Calculated properties

With r2SCAN-L, we obtain for Ge5Si (space group P3m1) (+0.8% uniaxial strain along [0001]) an E$_{strain}$ of -0.637 meV atom⁻¹ and a uniaxial stress (+ tensile, − compressive) of 1.056 GPa.
Calculations on C54 titanium digermanide with DFT-PBEsol yield a formation energy per atom of -0.5 eV per atom.